Simulation summary

* Ti5Pd9P7 in #38: r2SCAN states at the Fermi level 0.43 per eV per atom
* La2Rh4AuSb3 in #115: r2SCAN states at the Fermi level 0.47 per eV per atom
* Li9Ge4 in Cmcm: r2SCAN states at the Fermi level 0.19 per eV per atom
* Ca3NbO6 in #14: r2SCAN states at the Fermi level 0.29 per eV per atom
* Sc5Ge2Te2 in #64: r2SCAN states at the Fermi level 0.68 per eV per atom
* SmFeB4 in #55: r2SCAN states at the Fermi level 0.21 per eV per atom
* LiTa2Ru3 in #123: r2SCAN states at the Fermi level 0.26 per eV per atom
* Li2Mg2NiRhIn2 in #115: r2SCAN states at the Fermi level 0.40 per eV per atom
* CsRbPaO4 in #107: r2SCAN states at the Fermi level 0.23 per eV per atom
* MgIn5 in #65: r2SCAN states at the Fermi level 0.42 per eV per atom
* CrFe2SnC in C2/m: r2SCAN states at the Fermi level 0.42 per eV per atom
* AuInSn in P-1: r2SCAN states at the Fermi level 0.29 per eV per atom
* Nb4CuGaC2 in P-6m2: r2SCAN states at the Fermi level 0.42 per eV per atom
* Ca3Pt7Ga2 in #166: r2SCAN states at the Fermi level 0.35 per eV per atom
* Cu3Cr4Te8 in Imm2: r2SCAN states at the Fermi level 0.22 per eV per atom
* AgZn7Al12 in #148: r2SCAN states at the Fermi level 0.39 per eV per atom